hybrid DFT (HSE06) gives an indium dopant on a gallium site adjacent to a gallium vacancy in β-Ga2O3 [C2/m] (charge -1, spin 1, on the Ga site with 4 O at a mean 1.84 Å and the Ga site with 6 O at a mean 2.00 Å, about Cs symmetry, nucleus: Ga with 6 O at 1.97 to 2.00 Å, part of the defect, 3.78 Å from the atom with the most spin) a ⁶⁹Ga quadrupole coupling constant of 11.0 MHz, a η of 0.52 and a net unpaired spin inside the atomic Voronoi polyhedron of -0.001 electrons.
DD-PBE0 on HSE06 geometries gives Cd on Ga's site next to Sc on Ga's site in wurtzite GaN [P63mc] (charge 0, spin 1/2, about Cs symmetry, nucleus: Ga with 4 N at 1.93 to 1.95 Å, 1.95 Å from the atom with the most spin) a ⁶⁹Ga quadrupole coupling constant of 14.2 MHz and a net unpaired spin inside the atomic Voronoi polyhedron of -0.005 electrons.